Cu8O2SSe (F-43m) (-3% (001) biaxial strain) was studied in PET-OMat-S (machine-learned potential), where its energy relative to the unstrained cell equals -0.944 meV/atom and its mean in-plane stress, positive in tension equals -0.083 GPa.

Within r2SCAN meta-GGA, Al3La2O9Y (P4/mmm) (-0.75% (001) biaxial strain) is found to have an energy relative to the unstrained cell of 1.571 meV/atom and a mean in-plane stress, positive in tension of -3.229 GPa.

A7 Sb (+0.75% (0001) biaxial strain) was studied in DFT-LDA, where its energy relative to the unstrained cell equals 0.810 meV/atom and its mean in-plane stress, positive in tension equals 0.761 GPa.

Within MACE-MPA-0 (machine-learned potential), ordered Sc0.6Al0.2Ga0.2N (Imm2) (+0.75% (010) biaxial strain) is found to have an energy relative to the unstrained cell of 1.512 meV/atom and a mean in-plane stress, positive in tension of 3.004 GPa.

Within GGA-PBEsol, ZrO2 (Pca21) (-0.5% biaxial strain in the (001) plane) is found to have an energy relative to the unstrained cell of 0.919 meV/atom and a mean in-plane stress, positive in tension of -2.280 GPa.

Within PET-MAD-S 1.6 (machine-learned potential), ordered Sn0.125Ge0.125Si0.75 (Cm) (+1.6% (010) biaxial strain) is found to have an energy relative to the unstrained cell of 5.515 meV/atom and a mean in-plane stress, positive in tension of 2.500 GPa.

A15 PbV3 (+0.8% axial strain in the [111] direction) was studied in SevenNet-0 (machine-learned potential), where its energy relative to the unstrained cell equals 0.193 meV/atom and its uniaxial stress, positive in tension equals 0.494 GPa.

CuMo9NiPt (P4mm) (+2.4% (001) biaxial strain) was studied in MACE-MPA-0 (machine-learned potential), where its energy relative to the unstrained cell equals 6.080 meV/atom and its mean in-plane stress, positive in tension equals 2.469 GPa.